compound  symmetry  case  functional  work function [eV]
IrPtSi  #216  (110) surface plane, 9.9 Å film  r2SCAN+D3(BJ)-ATM  5.10
IrSiTe  #14  (001) surface plane, 11.6 Å film  WC  4.78